With rev-vdW-DF2, we obtain for the reaction CH2NH* → CH2N* + H* on Pt(111) (remark: this method missed its lab check) an activation barrier relative to the adsorbed reactant of 1.29 eV and an apparent activation energy relative to the gas-phase reactant of -0.27 eV.

Calculations on substitutional Pt on the Si site in zinc-blende Si₀.₅Ge₀.₅ (an ordered alloy, net spin 1 μB at charge +1 and 2 μB at charge 0) with HSE06 + one-dimensional multiphonon theory (remark: the same atoms are lower as another defect; the spin is unsure; from an extrapolated curve; other routes probably dominate; such values missed their lab check badly, and real capture can be far faster) yield a σp (direct multiphonon, 300 K, q = 0) of 9.7e-17 cm², a σp (direct multiphonon, 150 K, q = 0) of 5.2e-18 cm², a σp (direct multiphonon, 450 K, q = 0) of 3.6e-16 cm², a nonradiative hole capture coefficient at 300 K, direct multiphonon emission, for a centre initially in charge state 0 of 1.7e-09 cm³/s and an Ea of the hole-capture cross-section σp(T) around 300 K (initial charge state q = 0) of 0.10 eV.

With r2SCAN, we obtain for the Ag_Cu-N_i pair in copper (space group Fm3̄m) (108-site supercell) (remark: not checked against measurements; only an order of magnitude, with no vibrational entropy) a log10 of the equilibrium association constant K = [XY]/([X][Y]) in dilute solution at 100 °C (pair and free-solute concentrations per host atom) of 2.3 and a log10 of the equilibrium association constant K = [XY]/([X][Y]) in dilute solution at 400 °C (pair and free-solute concentrations per host atom) of 1.9.

With ωB97M-V//ωB97X-D3(BJ), we obtain for the gas-phase fragmentation of GeH₃(SiH₃)⁺ to H⁺ and neutral GeH₂(SiH₃) (remark: not checked against measurements) a ΔE of dissociation at 0 K of 7.47 eV.

Calculations on the reaction Ni(Cp)* → Ni* + (Cp)* on Si-terminated NiSi2(111) with r2SCAN+rVV10//rev-vdW-DF2 (remark: this method puts whole depositions too far uphill) yield a ΔrE for separately adsorbed species of 0.31 eV.

With PBEsol, we obtain for LuOs2Si2 (space group I4/mmm) (remark: not checked against measurements) a ballistic conductance per unit area across the (001) plane of 0.723 ×10¹⁵ S/m², a ballistic conductance per unit area across the (100) plane of 0.628 ×10¹⁵ S/m², a ballistic conductance per unit area across the (110) plane of 0.608 ×10¹⁵ S/m², a ballistic conductance per unit area across the (101) plane of 0.657 ×10¹⁵ S/m², a ballistic conductance per unit area across the (111) plane of 0.619 ×10¹⁵ S/m² and a direction-averaged specific Sharvin conductance of 0.673 ×10¹⁵ S/m².

Calculations on Hf diffusion by exchange with a vacancy in titanium disilicide (space group Fddd) (on Ti's site, paired with a vacancy of Ti, axes a < b < c) with r2SCAN yield a Bader atomic charge of hafnium in the transition-state configuration of 1.30 e, a magnetic moment of Hf at the transition state of 0.0 μB, a relaxation volume at the saddle point of 11.7 Å3, a d_min(Hf-Si) at the TS of 2.60 Å and a d_min(Hf-Ti) at the TS of 3.15 Å.

Calculations on H migration by the interstitial mechanism in TiSi (space group Pnma) (at the highest saddle for diffusion along [010], H next to 1 Si and 2 Ti) with r2SCAN yield a q_Bader(H) of -0.71 e and a QTAIM atomic basin volume of H of 5.1 Å3.

With RPBE//rev-vdW-DF2, we obtain for the reaction CCCCC* → CCCC* + C* on Ru(0001) (remark: not checked against measurements) a ΔrE for separately adsorbed species of -0.19 eV.

Calculations on gaseous GeMeI3 (name: triiodo(methyl)germane) with ωB97X-D3(BJ) yield a Ge–C interatomic distance of 1.934 Å, a Ge(center)–I(ligand) distance of 2.477 Å, an angle between the Ge–C and Ge–I bonds of 110 deg and an I–Ge–I angle of 109 deg.

With DD-RSH-CAM, we obtain for Ir on Si's site in beta-Si3N4 (space group P63/m) (remark: spin-orbit coupling matters here, and is left out; less sure for a partly filled d or f shell; an unsure finite-size correction; the carriers may be the host's own; a charge may not be stable) an ε(4-/5-) − Ev of 6.23 eV and an Ec − ε(4-/5-) of 0.65 eV.

With HISS, we obtain for F_O in a-Ga₂O₃ (at an O site originally bonded to Ga at 1.83 Å, Ga at 1.91 Å, Ga at 1.92 Å, Fermi level at the conduction band minimum, against ½F2 and ½O2) (remark: a learned potential made the glass; not checked against measurements; one site in one model) a formation energy of the defect in the +1 charge state of 1.29 eV.